Simulation summary

a single Ru adatom on Co(0001) with Pd in a quarter of its top layer | RPBE (remark: the added element's arrangement is assumed) | energy change on exchange with a surface atom: -0.037 eV
isolated Ru adatom on 2 ML of pseudomorphic Co on Cu(100) | DFT (PBEsol) (remark: the added element's arrangement is assumed) | energy change on exchange with a surface atom: -0.266 eV
isolated Ir adatom on Ir(111) with in-surface Sn at a concentration of 1/4 ML | r²SCAN+rVV10 (remark: the added element's arrangement is assumed) | energy change on exchange with a surface atom: -2.615 eV
Mo monomer on W(110) with a quarter of the first-layer atoms replaced by Co | DFT (PBEsol) (remark: the added element's arrangement is assumed) | energy change on exchange with a surface atom: 0.347 eV